DFT results

Compound	Case	Method	Remark	Result
0.5 ML O(3-fold hollow)/Mo(110)-(2×1)	C atom (bonded to O and W, and to 3 Mo of the surface) of intact adsorbed W(CO)6, coverage 0.89 per nm²	r2SCAN+rVV10	at best metastable, as a reacted form is lower	C-O bond distance 1.30 Å; C-W bond distance 2.24 Å; shortest C(adsorbate)–Mo(surface) bond length 2.04 Å; length of the longest bond from carbon to surface molybdenum 2.48 Å; height relative to the topmost heavy atom of the surface before adsorption 0.6 Å
bare Pt(111) surface	C atom (in C9H9O3Ru; bonded to O and Ru, and to Pt of the surface; one of 2 alike) of the adsorbed product of the step Ru(dmbd)(CO)3 → C9H9O3Ru* + H* (Ru(dmbd)(CO)3 dissociates at a C-H bond of one of the diene's methyls; dmbd = 2,3-dimethylbutadiene), coverage 0.94 per nm²	r2SCAN+rVV10	the program warned about the relaxation's electronic state; the product may have lower forms	C-O bond distance 1.17 Å; C-Ru bond distance 2.13 Å; adsorbate–surface C–Pt bond length 1.97 Å; height relative to the topmost heavy atom of the surface before adsorption 2.1 Å
bare AlN(10-10)	C atom (bonded to 2 O and C, and to N of the surface) of intact adsorbed acetic acid, coverage 1.08 per nm²	r2SCAN+rVV10	at best metastable, as a reacted form is lower	C-O bond distance 1.41 Å; bonded C–C distance 1.52 Å; adsorbate–surface C–N bond length 1.53 Å; height relative to the topmost heavy atom of the surface before adsorption 1.5 Å
bare Si(100), with buckled dimers (p(2×2))	C atom (bonded to O and Co, and to Si of the surface) of intact adsorbed Co(CO)3(NO), coverage 0.85 per nm²	r2SCAN+rVV10	-	C-O bond distance 1.18 Å; C-Co bond distance 1.93 Å; adsorbate–surface C–Si bond length 1.99 Å; height relative to the topmost heavy atom of the surface before adsorption 1.3 Å
amorphous SiO₂ bearing 4.1 silicon-bound CH₃ groups per square nanometer	C atom (in C3H6O; bonded to O and 2 C, and to C of the surface) of reacted acetone (turned into C4H9O (with CH3 from the slab, on Si)), coverage 0.69 per nm²	r2SCAN+rVV10	one small patch, and a learned potential made the glass; other products may be lower	C-O bond distance 1.45 Å; bonded C–C distance 1.52 Å; d(C_ads–C_surf) 1.52 Å; height relative to the topmost heavy atom of the surface before adsorption 0.9 Å
non-crystalline Al₂O₃ carrying 7.2 OH per nm² of surface	C atom (bonded to O and Ru; one of 2 alike) of intact adsorbed RuCpEt(CO)2, coverage 0.90 per nm²	r2SCAN+rVV10	one small patch, and a learned potential made the glass; the surface is metastable, as it has a lower form	C-O bond distance 1.15 Å; C-Ru bond distance 1.86 Å; height relative to the topmost heavy atom of the surface before adsorption 3.0 Å
hydroxylated monoclinic HfO₂ (1̄11) facet with 2.3 terminal OH and 2.3 μ-OH groups per nm²	C atom (bonded to O and Mo, and to O of the surface) of intact adsorbed Mo(CO)6, coverage 0.76 per nm²	r2SCAN+rVV10	a bond of the surface opens	C-O bond distance 1.28 Å; C-Mo bond distance 2.21 Å; adsorbate–surface C–O bond length 1.32 Å; height relative to the topmost heavy atom of the surface before adsorption 0.5 Å
bare W(110)	C atom (in CO; bonded to O, and to 4 W of the surface) of the adsorbed product of the step CoCp(CO)2 → Co(C5H5)(CO)* + CO*, coverage 0.88 per nm²	r2SCAN+rVV10	the product may have lower forms	C-O bond distance 1.26 Å; shortest C(adsorbate)–W(surface) bond length 1.99 Å; length of the longest bond from carbon to surface tungsten 2.69 Å; height relative to the topmost heavy atom of the surface before adsorption 1.5 Å
bare Cu(111) surface	C atom (bonded to O and 2 C) of intact adsorbed acetone, coverage 1.14 per nm²	r2SCAN+rVV10	-	C-O bond distance 1.23 Å; bonded C–C distance 1.49 Å; height relative to the topmost heavy atom of the surface before adsorption 3.2 Å
Ru(0001), with a quarter layer of O in hcp hollows (2×2)	C atom (bonded to O and 2 C; one of 2 alike) of intact adsorbed acetylacetone (enol), coverage 0.99 per nm²	r2SCAN+rVV10	-	C-O bond distance 1.27 Å; shortest C–C bond 1.42 Å; longest C-C bond distance 1.49 Å; height relative to the topmost heavy atom of the surface before adsorption 2.0 Å
monoclinic Ga₂O₃	tin–carbon complex (Sn_Ga–C_O), charge +1, at a 3-fold site of O and a 6-fold site of Ga, Cs symmetry	r²SCAN	-	C–O bond length at the defect 1.579 Å; net integrated spin magnetization 0 Bohr magnetons
gaseous bis(acetylacetonato)nickel (Ni(acac)2)	C atom (bonded to O and 2 C; one of 4 alike), isolated molecule	r2SCAN+rVV10	-	C-O bond distance 1.27 Å; shortest C–C bond 1.39 Å; longest C-C bond distance 1.50 Å